First-principles data

[HSE06 ΔSCF on r²SCAN geometries] In-Ga-O in the amorphous phase (In:Ga at. ratio 1:5), O atom (neighbours Ga at 1.94 Å (which has 3 O), Ga at 1.94 Å (5 O), In at 2.12 Å (6 O); 3.54 Å from the defect) at an O vacancy (charge 0; the missing O was bonded to 3 Ga; nearest metals Ga at 1.9 Å, Ga at 2.2 Å, Ga at 2.4 Å, Ga at 2.6 Å and Ga at 3.9 Å) (remark: not checked against measurements; a learned potential made the glass): oxygen 1s core-level binding energy minus its mean value in the film without defects = -1.11 eV
[r²SCAN on r²SCAN+rVV10 geometries] InP(110) (clean surface), O atom (bonded to O, and to In of the surface) of intact adsorbed O2, surface coverage 0.68 nm⁻² (remark: a bond of the surface opens; less sure, as electrons probably drifted into a level that the hole pulls down): Bader charge of O with the core hole (hole charge included) = -0.56 e, change in adsorbate Bader electron population from the ground state to the core-hole state (overestimates electron transfer) = 0.77
[harmonic transition-state theory on RPBE//rev-vdW-DF2] reaction Co(tmeda)Cl2* → CoCl2* + tmeda* on Co/Si-terminated CoSi(100) precovered with 10.2 H per nm², 1.56 nm² cell, tmeda: tetramethylethylenediamine (remark: the barrier may be too high, as the path starts above the reactants' lowest state; only an estimate, as no saddle converged; may be too fast, as any rise to the separated fragments isn't counted; the reactant is unbound in this method, so this means little): base-10 logarithm of the forward reaction rate constant in s⁻¹ at 200 °C = 13.0, base-10 logarithm of the forward reaction rate constant in s⁻¹ at 300 °C = 13.1, base-10 logarithm of the forward reaction rate constant in s⁻¹ at 400 °C = 13.1
[binary-encounter-Bethe (BEB) theory on G0W0 levels//ωB97X-D3(BJ)] gaseous GeF2Br, name: bromodifluorogermyl radical (remark: not checked against measurements): electron energy at the peak of the ionisation cross section = 81 eV